Crystal  Symmetry  Case  Method  Remark  Em (3D) [eV]  Highest saddle-point energy for solute jumps, relative to the most stable solute–vacancy pair [eV]
IrO2  P42/mnm  Ga migration by the vacancy mechanism, on Ir's site, paired with a vacancy of Ir  optB86b-vdW on r²SCAN geometries  not checked against measurements; activation energies built on it missed their lab check  4.62  2.99